aminated monoclinic HfO2(001), with 3.8 bridging NH2 and 3.8 bridging OH per nm², reaction N-H* + Hf(NMe2)4 → N-Hf(NMe2)3* + HNMe2 (Hf(NMe2)4 = tetrakis(dimethylamido)hafnium), 1.06 nm² cell by HSE06-D3(BJ)//r2SCAN+rVV10 (remark: r2SCAN+rVV10 missed its lab check on barriers; the slab has a lower form) -> apparent barrier (transition state vs. separated reactants) -1.06 eV
clean copper (111) surface, reaction HfCp(OMe)3 → Hf(C5H5)(OMe)2* + OMe* (HfCp(OMe)3 = (cyclopentadienyl)trimethoxohafnium) at a full inhibitor layer of butanethiol (bound by BuSH → C4H9S* + ½ H2; 6.1 per nm²), 10 Pa gas pressure, 1.48 nm² cell by transition-state theory on optB88-vdW//r2SCAN+rVV10 (remark: not checked against measurements; a surface atom is drawn up, over an unknown barrier; from a constrained structure, not a true saddle; with estimated vibrations) -> lg(k/s⁻¹) for the reaction starting from the adsorbed state, 250 °C -25.4
clean tungsten (110) surface, reaction SiH3(NSi2H6) → SiH2(NSi2H6)* + H* at a full inhibitor layer of butanethiol (bound by BuSH → C4H9S* + ½ H2; 6.1 per nm²), less one molecule per cell,, cell footprint 1.48 nm² by rev-vdW-DF2//r2SCAN+rVV10 (remark: not checked against measurements; other bonds change too; the reference layer relaxed to a lower form) -> reaction energy before product desorption, relative to the separated reactants -1.71 eV
clean TiN(100) surface, reaction MoO2(acac)2 → C10H13MoO6* + H* (by C-H scission, on the surface's metal atoms; MoO2(acac)2 = bis(acetylacetonato)dioxomolybdenum), 10 Pa gas pressure, 1.78 nm² cell by transition-state theory on r2SCAN+rVV10 (remark: this method missed its lab check on sticking probabilities; assumes that the H is carried off; crowded by its periodic images; the adsorbed molecule has a nearly broken bond; with estimated vibrations) -> log10 of the site-normalised net rate (s⁻¹) at 150 °C, parallel reactions not considered -0.1, log10 of the site-normalised net rate (s⁻¹) at 250 °C, parallel reactions not considered 2.2, log10 of the site-normalised net rate (s⁻¹) at 350 °C, parallel reactions not considered 3.6, log10 of the site-normalised net rate (s⁻¹) at 450 °C, parallel reactions not considered 4.0
H/Ge(100)-(2×1) at one H per dimer atom, reaction Ge-H* + Hf(NMe2)4 → Ge-Hf(NMe2)3* + HNMe2 (Hf(NMe2)4 = tetrakis(dimethylamido)hafnium), cell footprint 1.28 nm² by r2SCAN+rVV10 (remark: not checked against measurements) -> reaction energy before product desorption, relative to the separated reactants -0.89 eV, ΔE, separated reactants → separated products -0.49 eV, energy required to desorb the gaseous product 0.40 eV
AlN(0001), with NH2 on three in four of the top Al atoms and NH3 on the rest, reaction N-H* + Si(nPr)(OMe)3 → N-Si(nPr)(OMe)2* + MeOH (Si(nPr)(OMe)3 = trimethoxy(propyl)silane), 1.00 nm² cell, gas at 10 Pa by transition-state theory on ωB97M-V//r2SCAN+rVV10 (remark: r2SCAN+rVV10 missed its lab check on sticking probabilities; a higher saddle may lie on the way; an unconfirmed saddle; from a constrained structure, not a true saddle; the polar slab has an unscreened field) -> log10 of the site-normalised net rate (s⁻¹) at 150 °C, parallel reactions not considered -20.4, log10 of the site-normalised net rate (s⁻¹) at 250 °C, parallel reactions not considered -17.5, log10 of the site-normalised net rate (s⁻¹) at 350 °C, parallel reactions not considered -15.5, log10 of the site-normalised net rate (s⁻¹) at 450 °C, parallel reactions not considered -14.1
amorphous SiO2 with 4.1 OH per nm², TiBr4 adsorbed on a full inhibitor layer of (dimethylamino)trimethylsilane (bound by SiMe3(NMe2) + H* → SiC3H9* + C2H7N; 2.8 per nm²), less one molecule per cell,, 1.45 nm² cell by r2SCAN+rVV10 (remark: not checked against measurements; one patch of a glass that a learned potential made; the slab has a lower form) -> molecular adsorption energy, E(surface + molecule) − E(surface) − E(molecule) -0.50 eV
clean ruthenium (0001) surface, bis(ethylcyclopentadienyl)ruthenium adsorbed on a full inhibitor layer of phenol (bound by phenol → C6H5O* + ½ H2; 2.5 per nm²), less one molecule per cell,, 10 Pa gas pressure, 1.57 nm² cell by transition-state theory on optB88-vdW//r2SCAN+rVV10 (remark: not checked against measurements; with estimated vibrations) -> log10 θ_eq of the intact molecule at 250 °C, neglecting reactions -4.2
a-Si3N4 surface bearing 4.3 NH2 groups and 4.3 NH groups per nm², reaction Ir(MeCp)(chd) → Ir(MeCp)* + chd (Ir(MeCp)(chd) = (1,3-cyclohexadiene)(methylcyclopentadienyl)iridium), 10 Pa gas pressure, 1.16 nm² cell by transition-state theory on HSE06-D3(BJ)//r2SCAN+rVV10 (remark: r2SCAN+rVV10 missed its lab check on sticking probabilities; a higher saddle may lie on the way; a lower path may exist; its edge-sharing tetrahedra may be unusually reactive; one patch of a glass that a learned potential made; the saddle covers only part of the step; the slab has a lower form; with estimated vibrations) -> log10 of the site-normalised net rate (s⁻¹) at 150 °C, parallel reactions not considered -29.3, log10 of the site-normalised net rate (s⁻¹) at 250 °C, parallel reactions not considered -24.2, log10 of the site-normalised net rate (s⁻¹) at 350 °C, parallel reactions not considered -20.6, log10 of the site-normalised net rate (s⁻¹) at 450 °C, parallel reactions not considered -18.1
hydroxylated rutile SnO2(110), with 4.7 terminal OH and 4.7 bridging OH per nm², reaction Ru(tmm)(CO)3 → Ru(tmm)(CO)2* + CO (Ru(tmm)(CO)3 = tricarbonyl(trimethylenemethane)ruthenium), 1.29 nm² cell by r2SCAN+rVV10 (remark: sensitive to the slab's thickness) -> Bader partial charge on the reacting O atom in the transition-state structure -1.24 e, Bader partial charge on the reacting Ru atom in the transition-state structure 0.88 e, Bader partial charge on the reacting C atom in the transition-state structure 1.13 e
bare Si-Co-Si-terminated CoSi2(111) surface, reaction MoCl5 → MoCl4* + Cl* at a full inhibitor layer of (dimethylamino)trimethylsilane (bound by SiMe3(NMe2) → SiC5H14N* + H*; 2.7 per nm²), 10 Pa gas pressure, 1.10 nm² cell by transition-state theory on optB88-vdW//r2SCAN+rVV10 (remark: not checked against measurements; from a constrained structure, not a true saddle; includes a rearrangement of the surface; other bonds change too; the adsorbed precursor is ionized, so this holds only at about one per cell; the inhibitors move aside, over an unknown barrier; the top may be a constrained point on the way into the layer; with estimated vibrations) -> E_a(from adsorbed state, 400 °C) in the Arrhenius rate law 0.66 eV, lg(k/s⁻¹) for the reaction starting from the adsorbed state, 400 °C 6.7, base-10 logarithm of the per-site forward rate in s⁻¹ at 400 °C, assuming no reverse reaction 2.3
native oxide of tungsten, modeled as amorphous WO3 with 4.1 OH per nm², reaction O-H* + Ru(PhEt)(Et-chd) → O-Ru(Et-chd)(PhEt·H)* (Ru(PhEt)(Et-chd) = (1-ethyl-1,4-cyclohexadiene)(ethylbenzene)ruthenium), 10 Pa gas pressure, 1.46 nm² cell by transition-state theory on rev-vdW-DF2//r2SCAN+rVV10 (remark: this method missed its lab check on sticking probabilities; a lower path may exist; an electron probably moves on adsorption; crowded by its periodic images; one patch of a glass that a learned potential made; the adsorbed molecule is an ion; the path runs on past a lower product; the product can fall back, so it assumes a further step that takes 1 s; with estimated vibrations) -> log10 of the site-normalised net rate (s⁻¹) at 150 °C, parallel reactions not considered -4.4, log10 of the site-normalised net rate (s⁻¹) at 250 °C, parallel reactions not considered -5.5, log10 of the site-normalised net rate (s⁻¹) at 350 °C, parallel reactions not considered -6.9, log10 of the site-normalised net rate (s⁻¹) at 450 °C, parallel reactions not considered -8.0
amorphous Al2O3 with 7.2 OH per nm², carrying the product of O-H* + Ru(acac)2(CO)2 → O-Ru(acac)(CO)2* + Hacac, reaction Ru(acac)(CO)2* + H2 → RuH(CO)2* + Hacac, 2.22 nm² cell by r2SCAN+rVV10 (remark: one patch of a glass that a learned potential made; the slab has a lower form) -> ΔE_ZPE of the transition state with respect to the isolated reactants 0.11 eV
clean cobalt (0001) surface, bis(ethylcyclopentadienyl)ruthenium adsorbed on a full inhibitor layer of trimethoxy(propyl)silane (bound by Si(nPr)(OMe)3 → SiC6H15O3* + ½ H2; 1.4 per nm²), less one molecule per cell,, 10 Pa gas pressure, 1.47 nm² cell by transition-state theory on rev-vdW-DF2//r2SCAN+rVV10 (remark: not checked against measurements; with estimated vibrations) -> log10 θ_eq of the intact molecule at 250 °C, neglecting reactions -3.3
H/Si(110) (1 H on each first-layer Si), MoOCl4 adsorbed, cell footprint 1.25 nm² by r2SCAN+rVV10 (remark: an electron probably moves on adsorption) -> change in the surface-normal dipole moment per cell on adsorption, positive if its positive end is on the vacuum side -0.71 e Å, adsorption-energy ZPE correction 0.01 eV, entropy of adsorption in the harmonic approximation at 250 °C and 1 bar -162 J/(mol K)
amorphous MoO3 with 4.1 OH per nm² (a model of molybdenum's native oxide), bis(ethylcyclopentadienyl)ruthenium adsorbed on a full inhibitor layer of pyridine (bound by pyridine → C5H4N* + H*; 2.0 per nm²), less one molecule per cell,, 1.46 nm² cell by transition-state theory on r2SCAN+rVV10 (remark: not checked against measurements; one patch of a glass that a learned potential made; with estimated vibrations) -> molecular desorption activation energy from the local Arrhenius slope at 250 °C 0.87 eV, log10(ν_des / s⁻¹) for desorption of the intact molecule at 250 °C 18.2, base-10 logarithm of the rate constant for desorption of the intact molecule in s⁻¹ at 150 °C 7.8, base-10 logarithm of the rate constant for desorption of the intact molecule in s⁻¹ at 250 °C 9.9, base-10 logarithm of the rate constant for desorption of the intact molecule in s⁻¹ at 350 °C 11.2